compound & space group & case & method & remark & result \\
\hline
clean NiAl(110) surface & - & reaction [C6H6N]* + HfCl4 → Cl* + [C6H6N]HfCl3 at a full inhibitor layer of aniline (bound by aniline → C6H6N* + ½ H2; 4.3 per nm²), less one molecule per cell,, A = 0.92 nm², P = 10 Pa & transition-state theory on optB88-vdW//r2SCAN+rVV10 & not checked against measurements; from a constrained structure, not a true saddle; with estimated vibrations & log10(r$_{net}$ / s⁻¹) per site at 150 °C, competing reactions neglected 2.2; log10(r$_{net}$ / s⁻¹) per site at 250 °C, competing reactions neglected 2.4; log10(r$_{net}$ / s⁻¹) per site at 350 °C, competing reactions neglected 2.3 \\
hafnon (hafnium silicate) & - & Si monovacancy (VSi), N↑ − N↓ equivalent to 4 μB at q = +2 and 3 μB at q = +1, higher-lying local minimum at q = +1 & r²SCAN & the same atoms are lower as another defect; such values missed their lab check & reorganisation energy λ for q = +1, starting at the q = +2 equilibrium geometry 1.09 eV \\
beta-silicon nitride & - & N self-interstitial ($\mathrm{N_{i}}$), charge -3, atom: N with 3 Si at 1.74 Å, part of the defect & r²SCAN & - & QTAIM atomic charge of N in the ground state -2.31 e \\
amorphous HfO$_{2}$ with 6.7 OH/nm² & - & reaction O-H* + HfCp(NMe2)3 → O-Hf(C5H5)(NMe2)2* + HNMe2 (HfCp(NMe2)3 = (cyclopentadienyl)tris(dimethylamido)hafnium) at a full inhibitor layer of benzenethiol (bound by PhSH + OH* → C6H5S* + H2O; 4.2 per nm²), less one molecule per cell,, A = 1.19 nm², P = 10 Pa & transition-state theory on optB88-vdW//r2SCAN+rVV10 & not checked against measurements; a surface atom is drawn up, over an unknown barrier; from a constrained structure, not a true saddle; one patch of a glass that a learned potential made; the true top may be higher; with estimated vibrations & log10(r$_{net}$ / s⁻¹) per site at 150 °C, competing reactions neglected -5.0; log10(r$_{net}$ / s⁻¹) per site at 250 °C, competing reactions neglected -5.4; log10(r$_{net}$ / s⁻¹) per site at 350 °C, competing reactions neglected -5.7 \\
reactant complex of the gas-phase abstraction Ru(CH2CHCHCH2)(PhEt) + CH3 → Ru(cyclo[C(CHCH3)CHCHCHCHCH])(CH2CHCHCH2) + CH4 & - & doublet; PhEt: ethylbenzene & ωB97M-V//ωB97X-D3(BJ) & not checked against measurements & H(298 K) − ΣH(free reactants, 298 K) -8.0 kJ mol⁻¹ \\
cubic BN & F$\bar{4}$3m & substitutional Zn impurity at the B site, atoms exchanged with reservoirs of the pure elements & HSE & not checked against measurements & E$_{form}$ (E$_{F}$ at midgap) 5.86 eV; favoured charge state with the Fermi energy at the middle of the band gap -1 e; energy of formation for net charge -1 with the electron chemical potential at the VBM 8.75 eV \\
the reaction SiHBr* → SiH* + Br* on Si/Ti-terminated C54-TiSi2(131) (axes a < b < c) & - & - & harmonic transition-state theory on RPBE//rev-vdW-DF2 & - & base-10 logarithm of the forward reaction rate constant in s⁻¹ at 200 °C 12.3; base-10 logarithm of the forward reaction rate constant in s⁻¹ at 300 °C 12.4; base-10 logarithm of the forward reaction rate constant in s⁻¹ at 400 °C 12.4; log10 of the reverse rate coefficient in s⁻¹ per surface site at 300 °C, for unit coverages of the reacting species 6.4 \\
single gold atom on the (110) face of tantalum & - & - & transition-state theory on RPBE with r2SCAN+rVV10's prefactor & the same calculation in r2SCAN+rVV10 missed its lab check on barriers & surface-diffusion hop rate per path, lowest-barrier direction, 25 °C 1.4e+06 s⁻¹; surface-diffusion hop rate per path, lowest-barrier direction, 100 °C 2e+07 s⁻¹; surface-diffusion hop rate per path, lowest-barrier direction, 250 °C 4.1e+08 s⁻¹; surface-diffusion hop rate per path, lowest-barrier direction, 400 °C 2.2e+09 s⁻¹ \\
gaseous ZrEt & - & name: ethylzirconium & ωB97M-V//ωB97X-D3(BJ) & not checked against measurements & anion vertical detachment energy 0.67 eV \\
Rh (rhodium) & #225 & shear plane (111), shear direction [-1-12], remaining stresses zero & r²SCAN & - & interatomic distance of the Rh-Rh neighbours stretched most by the load at 17.5% strain in shear 2.861 Å; interatomic distance of the Rh-Rh neighbours stretched most by the load at 21% strain in shear 2.911 Å; interatomic distance of the Rh-Rh neighbours stretched most by the load at 24.5% strain in shear 2.965 Å \\
clean Pt(111) & - & reaction Hf(NMe2)4 → C8H23HfN4* + H* (by C-H scission; Hf(NMe2)4 = tetrakis(dimethylamido)hafnium) at a full inhibitor layer of aniline (bound by aniline → aniline*; 1.8 per nm²), less one molecule per cell,, A = 1.67 nm², P = 10 Pa & transition-state theory on rev-vdW-DF2//r2SCAN+rVV10 & not checked against measurements; with estimated vibrations & Arrhenius activation energy E$_{a}$ with the adsorbed state as initial state, T = 250 °C 0.93 eV; base-10 logarithm of the unimolecular rate constant from the adsorbed state in s⁻¹ at 250 °C 4.1; log10 of the backward rate constant (s⁻¹) at 250 °C 7.3; log10 of the reactive sticking coefficient at 250 °C -0.3 \\
gas-phase reaction TiCl3(OiPr) → TiCl3(OH) + propene & - & - & ωB97M(2)//PBE0-D3(BJ) & not checked against measurements & ΔH‡ (298 K), one step 186.4 kJ mol⁻¹ \\
a-SiCN:H (39 at.% H, Si$_{36}$N$_{22}$C$_{28}$H$_{54}$) & - & reaction Si-C + H2 → Si-H + H-C of one molecule with one Si-C bond, at a representative 1.92 Å Si–C bond, with the attacked Si coordinated by 2 N and 2 C, and the leaving C by 4 Si at 98°, 106° and 108° to that bond & r2SCAN on r2SCAN+rVV10 geometries & barely checked against measurements; the glass is a bond-switching model; other bonds change too; probably about 0.2 eV too low, to judge by coupled cluster on molecules & TS energy (relative to the isolated molecule and bare glass) 3.49 eV; activation energy E$_{a}$ from the lowest-energy pre-reaction state at the bond 3.52 eV \\
Pd5Ga3 & Pbam & r2SCAN structure, axes c < a < b & LAK & - & specific Sharvin conductance, (001) plane 0.474 ×10¹⁵ S/m²; specific Sharvin conductance, (100) plane 0.408 ×10¹⁵ S/m²; specific Sharvin conductance, (010) plane 0.395 ×10¹⁵ S/m²; specific Sharvin conductance, (110) plane 0.397 ×10¹⁵ S/m²; specific Sharvin conductance, (101) plane 0.456 ×10¹⁵ S/m²; specific Sharvin conductance, (011) plane 0.473 ×10¹⁵ S/m² \\
3C-SiC:B (F-43m, [B] = 1.5×10²¹ cm⁻³, 3.12% of C sites) & - & regularly spaced neutral dopants, constrained to the pristine r2SCAN cell, no SO coupling & r²SCAN & the same calculation in HSE06 missed its lab check; the mass is rough, as the band is strongly mixed & optical m* for p-type carriers 0.730 m_e; ħω_p 1.69 eV \\
monoclinic zirconia & #14 & zirconium vacancies, q = -4, n$_{def}$ = 1 × 10²⁰ cm⁻³, no scattering by free carriers & r2SCAN + T-matrix and Boltzmann transport & this method missed its lab check on dopants that give free carriers; the defect's scattering is probably a little low; the change in the bonds probably reaches beyond the atoms calculated; the host's anharmonic force constants fit less well than usual; a lower structure may have been missed; this charge state may not be the stable one & defect contribution to the mean phonon scattering rate at 1.5 THz 27 ns⁻¹; defect contribution to the mean phonon scattering rate at 2 THz 100 ns⁻¹; defect contribution to the mean phonon scattering rate at 3 THz 250 ns⁻¹; defect contribution to the mean phonon scattering rate at 4 THz 200 ns⁻¹; defect contribution to the mean phonon scattering rate at 6 THz 220 ns⁻¹; defect contribution to the mean phonon scattering rate at 8 THz 220 ns⁻¹ \\
oxygen vacancy (V_O) close to the interface between amorphous SiO$_{2}$ and amorphous InGaZnO$_{4}$ (model 2) & - & 5.4 Å into the amorphous SiO2 from interface 1, total charge 0, reaction: Si-Si + H2S → Si-SH + H-Si & RPBE & one path at one site in one model; an end point may not be fully relaxed; more than one step, with one saddle converged; the path dips below its start; not checked against measurements & barrier for the forward reaction 1.82 eV \\
Pd grown pseudomorphically on Re(0001) & - & 3 monolayers & r2SCAN+rVV10 & - & vacuum level relative to the Fermi level 5.31 eV; nearest-neighbor distance from the first layer to substrate Re 2.71 Å; Bader charge q per atom, first atomic layer -0.15 e; unsigned Hirshfeld spin moment per atom in the outermost layer 0.29 Bohr magnetons; surface-layer d-band centre with respect to the Fermi level -1.83 eV \\
a 4-atom Cu cluster on bare GaN(10-10) & - & unreacted with the surface & r2SCAN+rVV10 & this method missed its lab check; the flat form isn't level & energy of the heaped or upright form less the flat-lying form 0.64 eV \\
reduced-density amorphous InGaZnO$_{4}$ (ρ = 5.24 g cm⁻³) & - & O atom (of a hydroxyl; neighbours Zn at 2.03 Å (which has 4 O), Zn at 2.11 Å (4 O), Zn at 2.12 Å (4 O); H at 0.971 Å; 0.97 Å from the defect) at interstitial H (charge +1; as a hydroxyl; nearest metals Zn at 2.5 Å, Zn at 2.6 Å, Zn at 2.6 Å, In at 2.7 Å and In at 3.2 Å) & LAK ΔSCF on r2SCAN geometries & a learned potential made the glass; includes a lasting rearrangement of the glass; without the cell's charged background, about 0.2 eV higher per unit of positive charge & ΔBE(O 1s) relative to the O mean in the defect-free film 1.51 eV \\
CaZn$_{2}$ & #74 & r2SCAN-relaxed structure, a < b < c & r2SCAN + Boltzmann transport with a constant mean free path & this method missed its lab check; the mean Hall coefficient's sign depends on the scattering that is assumed; the bands' parts of the mean Hall coefficient nearly cancel, so unequal scattering could change even its sign & ordinary low-field Hall coefficient R$_{H}$ for B ∥ a at 295 K (negative for electrons) -1.64 ×10⁻¹⁰ m³/C; ordinary Hall coefficient R$_{0}$ at 295 K in a weak field parallel to b (negative for electron-like carriers) -1.01 ×10⁻¹⁰ m³/C; initial slope dρ_H/dB of the ordinary Hall resistivity at 295 K for B ∥ c (negative if electron-like) 2.12 ×10⁻¹⁰ m³/C; directional mean of the ordinary Hall coefficient for ω$_{cτ}$ ≪ 1 at 295 K (R$_{H}$ < 0 for electrons) -0.178 ×10⁻¹⁰ m³/C \\
tetragonal-phase (P4mm) BaTiO$_{3}$(001) with RuO$_{2}$-terminated SrRuO$_{3}$(001) top and bottom contacts shorted together & - & 17 cation planes thick, ending in BaO, cubic perovskite SrRuO3 strained to fit the film, abrupt single-domain model, with Ca in place of all the outermost cations at its top interface, polarized away from the top interface & PBEsol on r2SCAN+rVV10 geometries & not checked against measurements; sensitive to spin; a band edge is near the Fermi level in r2SCAN+rVV10, so carriers may spill into the film; sensitive to spin in the reference capacitor & change in electron barrier height at the top interface relative to the stoichiometric interface 0.01 eV \\
P21/c monoclinic phase of HfO$_{2}$ with Ba dopants at 3.12% of cation sites and charge-neutralizing O vacancies at 1.56% of sites & - & epitaxial constraint: polar phase (001), biaxial strain -2%, orientation of lowest energy for this phase, 1 SQS, Hf$_{31}$BaO$_{63}$ & r²SCAN & not checked against measurements & mean static k value at fixed strain 17.1; static ε$_{zz}$ at fixed strain, z along the film normal, the long axis along z and the twofold axis normal to z 15.2; ε$_{∞}$ (mean) 4.58; lowest principal clamped static permittivity ε^S 14.5; second-largest principal static permittivity at constant strain 18.3; greatest principal value of the static relative permittivity tensor at zero strain change 18.6 \\
the gas-phase dissociative ionization e⁻ + GaMe2(NEt2) → GaMe(NEt2) + CH3⁺ + 2 e⁻ & - & - & r2SCAN-D4//ωB97X-D3(BJ) & not checked against measurements & 0 K thermochemical threshold energy 13.16 eV \\